compound, system, functional, remark, result
MoO₂I₂* → MoO₂I* + I* on Mo(110) already carrying 10.7 × 10¹⁴ O adatoms/cm², 1.12 nm² cell, harmonic transition-state theory on r²SCAN+rVV10//rev-vdW-DF2, "the same calculation in rev-vdW-DF2 missed its lab check on clean surfaces' barriers; the layer rearranges into a higher form than its reference, and a lower one may exist; the layer has a lower arrangement that the search missed; the barrier may be far too high, as the path may not begin at the reactant's lowest pose; no saddle was found on the path", "log10 of the backward rate constant in s⁻¹ (300 °C, per site at unit coverages) 3.5"
*BH₂F → *BH₂ + *F over Ru(0001), -, harmonic transition-state theory on rev-vdW-DF2, this method missed its lab check on barriers, "log10 of the backward rate constant in s⁻¹ (300 °C, per site at unit coverages) 9.0; log10 of the reaction probability per collision from the gas (300 °C) 0.0"
the reaction CH2OH* → CH2* + OH* on Si-terminated TaSi2(10-12), -, harmonic transition-state theory on rev-vdW-DF2, this method missed its lab check on barriers; the surface itself rearranges, "log10 of the backward rate constant in s⁻¹ (300 °C, per site at unit coverages) -4.3"
reaction Ti(N(CH3)2)2Cl2* + Si* → Ti(N(CH3)2)2Cl* + SiCl* on Si-terminated C54-TiSi2(111), -, harmonic transition-state theory on RPBE//rev-vdW-DF2, "the barrier may be too low, as DFT didn't follow the whole path", "log10 of the backward rate constant in s⁻¹ (300 °C, per site at unit coverages) 8.8"
surface reaction *HF → *F + *H on the Ir(211) surface already carrying 14.6 fluorine atoms per nm², 1.09 nm² cell, harmonic transition-state theory on optB88-vdW//rev-vdW-DF2, "the same calculation in rev-vdW-DF2 missed its lab check on clean surfaces' barriers; the layer rearranges into a higher form than its reference, and a lower one may exist; the layer has a lower arrangement that the search missed; only an estimate, as no saddle converged", "log10 of the backward rate constant in s⁻¹ (300 °C, per site at unit coverages) 8.9"
fragmentation of an adsorbed star-shaped C4 cluster into adsorbed CCC and a carbon adatom on silicon-terminated NbSi₂(101̄2), star-C4: three bare carbon atoms around a fourth, harmonic transition-state theory on r²SCAN+rVV10//rev-vdW-DF2, the same calculation in rev-vdW-DF2 missed its lab check on barriers; the surface itself rearranges; a lower minimum than the products' lies just after the saddle, "log10 of the backward rate constant in s⁻¹ (300 °C, per site at unit coverages) 5.5"
surface reaction Al(CH₃CH(CH₂)CH₃)3Cl(ads) + TaCl₄(ads) → Al(CH₃CH(CH₂)CH₃)2Cl(ads) + Ta(CH₃CH(CH₂)CH₃)Cl₄(ads) on Al₃Ta(110) with Al termination, -, harmonic transition-state theory on optB88-vdW//rev-vdW-DF2, the same calculation in rev-vdW-DF2 missed its lab check on barriers; a pose with a barely broken bond is lower; the surface itself rearranges, "log10 of the backward rate constant in s⁻¹ (300 °C, per site at unit coverages) -0.7"
"Al₃Sc(111), Al/Sc-terminated: CCCC* → 2 C2*", -, harmonic transition-state theory on RPBE//rev-vdW-DF2, the surface itself rearranges, "log10 of the backward rate constant in s⁻¹ (300 °C, per site at unit coverages) 1.3"
SiBrCH₃(a) → SiCH₃(a) + Br(a) on the Si-terminated (112) face of the tetragonal polymorph of MoSi₂, -, harmonic transition-state theory on rev-vdW-DF2, this method missed its lab check on barriers; the surface itself rearranges, "log10 of the backward rate constant in s⁻¹ (300 °C, per site at unit coverages) 7.5"
AlH₂Cl* → AlH₂* + Cl* step on the Al-terminated γ-TiAl(110) slab, -, harmonic transition-state theory on rev-vdW-DF2, this method missed its lab check on barriers, "log10 of the backward rate constant in s⁻¹ (300 °C, per site at unit coverages) 11.7; log10 of the reaction probability per collision from the gas (300 °C) 0.0"
H₂ dissociation (H₂* → 2 H*) on Rh(111) with 3.0 preadsorbed CH₂CHCH₂ per nm², 1.01 nm² cell, harmonic transition-state theory on r²SCAN+rVV10//rev-vdW-DF2, the same calculation in rev-vdW-DF2 missed its lab check on clean surfaces' barriers; the slab's lower magnetic state isn't used, "log10 of the backward rate constant in s⁻¹ (300 °C, per site at unit coverages) 7.1; log10 of the reaction probability per collision from the gas (300 °C, if the layer doesn't block it) 0.0"
Mo(HF)(NH)F₅* → Mo(NH)F₅* + HF* on the Mo/N-terminated β-Mo₂N(001) surface, -, harmonic transition-state theory on r²SCAN+rVV10//rev-vdW-DF2, "the same calculation in rev-vdW-DF2 missed its lab check on barriers; may include the slab's own magnetism; only an estimate, as no saddle converged", "log10 of the backward rate constant in s⁻¹ (300 °C, per site at unit coverages) 9.6"
the reaction Cu(dmap)* → Cu* + dmap* on Al-terminated θ-CuAl2(001), dmap: 1-dimethylamino-2-propoxide, harmonic transition-state theory on r²SCAN+rVV10//rev-vdW-DF2, the same calculation in rev-vdW-DF2 missed its lab check on barriers; the surface itself rearranges; the saddle has no imaginary mode on a rigid slab, "log10 of the backward rate constant in s⁻¹ (300 °C, per site at unit coverages) 7.5"
AlHI₂* → AlI₂* + H* on Al/Co-terminated CoAl(110), -, harmonic transition-state theory on optB88-vdW//rev-vdW-DF2, "the same calculation in rev-vdW-DF2 missed its lab check on barriers; a bond is so stretched that an adsorbate may be little more than its pieces; only an estimate, as no saddle converged", "log10 of the backward rate constant in s⁻¹ (300 °C, per site at unit coverages) 6.0"
surface reaction CH₂C(O)CHC(CH₂)O* → CH₂CCHC(CH₂)O* + O* on the Si-terminated PtSi(011) surface (axes b < a < c), -, harmonic transition-state theory on rev-vdW-DF2, "this method missed its lab check on barriers; the surface itself rearranges; the barrier may be too low, as DFT didn't follow the whole path", "log10 of the backward rate constant in s⁻¹ (300 °C, per site at unit coverages) 4.6"
the reaction Ir(CH3CH(CH2)CH3)F5* → IrF5* + CH3CH(CH2)CH3* on Al/Ir-terminated IrAl(110), -, harmonic transition-state theory on rev-vdW-DF2, "this method missed its lab check on barriers; the barrier may be far too high, as the path may not begin at the reactant's lowest pose; only an estimate, as no saddle converged", "log10 of the backward rate constant in s⁻¹ (300 °C, per site at unit coverages) 4.5"